Calculations on inverse Heusler Mn2FeAl in #216 with HSE12 (remark: doubtful) yield a longitudinal speed of sound in a polycrystal of 5.299 km/s, a transverse speed of sound in a polycrystal of 3.071 km/s and an elastic Debye temperature of 406.1 K.

With PET-OMAD-S (machine-learned potential), we obtain for MgPtCu4 in F-43m a longitudinal speed of sound in a polycrystal of 4.704 km/s, a transverse speed of sound in a polycrystal of 2.392 km/s and an elastic Debye temperature of 340.6 K.

With GGA-PBEsol, we obtain for Sr3HgF8 in Pm-3m a longitudinal speed of sound in a polycrystal of 4.602 km/s, a transverse speed of sound in a polycrystal of 2.226 km/s and an elastic Debye temperature of 298.4 K.

Calculations on ordered Cs0.2Rb0.8I0.8Cl0.2 in #71 with GGA-PBEsol yield a longitudinal speed of sound in a polycrystal of 2.263 km/s, a transverse speed of sound in a polycrystal of 1.235 km/s and an elastic Debye temperature of 113.7 K.

With HSE, we obtain for Ta2WIr in #225 a longitudinal speed of sound in a polycrystal of 4.954 km/s, a transverse speed of sound in a polycrystal of 2.667 km/s and an elastic Debye temperature of 349.5 K.

With PET-MAD-S 1.6 (machine-learned potential), we obtain for NbTa2Mo in Fm-3m a longitudinal speed of sound in a polycrystal of 3.872 km/s, a transverse speed of sound in a polycrystal of 1.702 km/s and an elastic Debye temperature of 220.5 K.

Calculations on FeCoAl2 in Fm-3m (at 5 GPa) with PET-OMAD-S (machine-learned potential) yield a longitudinal speed of sound in a polycrystal of 7.672 km/s, a transverse speed of sound in a polycrystal of 4.455 km/s and an elastic Debye temperature of 661.4 K.

With GGA-PBEsol, we obtain for ScCu4Ga in #65 a longitudinal speed of sound in a polycrystal of 5.350 km/s, a transverse speed of sound in a polycrystal of 2.833 km/s and an elastic Debye temperature of 392.2 K.

Calculations on CoSnSb in #216 with PET-OMat-S (machine-learned potential) yield a longitudinal speed of sound in a polycrystal of 3.835 km/s, a transverse speed of sound in a polycrystal of 1.736 km/s and an elastic Debye temperature of 213.6 K.

With PET-OMAD-S (machine-learned potential), we obtain for LiPdIn2 in Fm-3m a longitudinal speed of sound in a polycrystal of 3.694 km/s, a transverse speed of sound in a polycrystal of 1.769 km/s and an elastic Debye temperature of 229.1 K.

Calculations on Sr2AuSb in P4/mmm with vdW-DF3-opt2 yield a longitudinal speed of sound in a polycrystal of 3.231 km/s, a transverse speed of sound in a polycrystal of 1.816 km/s and an elastic Debye temperature of 194.3 K.

With PET-OMat-S (machine-learned potential), we obtain for Ti6GaSb in #200 a longitudinal speed of sound in a polycrystal of 5.165 km/s, a transverse speed of sound in a polycrystal of 2.504 km/s and an elastic Debye temperature of 325.1 K.